1. CaLaScHfO6 [P21]: r2SCAN volume 13.1 Å³ per atom
2. Ba3SrIn4O10 [P42/mmc]: r2SCAN volume 15.9 Å³ per atom
3. Mo3Fe3GeP2 [P-62m]: r2SCAN volume 12.8 Å³ per atom
4. Sr5Si2IF [I4/mcm]: r2SCAN volume 32.6 Å³ per atom
5. Na2CdSiSe4 [Pc]: r2SCAN volume 28.3 Å³ per atom
6. Sc2Ge3Br12 [P-3]: r2SCAN+rVV10 volume 29.9 Å³ per atom
7. HgZn3O4 [Pmn21]: r2SCAN volume 13.1 Å³ per atom
8. SrCaYRuO6 [Pc]: r2SCAN volume 13.2 Å³ per atom